First-principles data

complex of one indium vacancy and 2 hydrogen atoms near the a-HfO₂/a-In₂O₃ interface, 3.0 angstroms inside the In₂O₃ (amorphous) from interface 1; TASK (remark: one site in one model; a metastable level in HSE06; the glass itself may hold the carrier; includes a wider rearrangement of the stack; a broken-symmetry spin state; the same calculation in HSE06 missed its lab check); (+5/+4) charge transition level above the VBM of amorphous In₂O₃ 0.06 eV